{"compound": "Ti vacancy in a stack of monoclinic HfO2(010) between TiN(001) electrodes with 3.7 more O per nm²", "system": "electrode surface layer at interface 1, local coordination 5×N + 1×O, areal concentration 9.4×10¹³ cm⁻²", "method": "r2SCAN", "remark": "one site in one model; not checked against measurements", "formation energy at the electrode's Fermi level (against hcp Ti) [eV]": 4.43}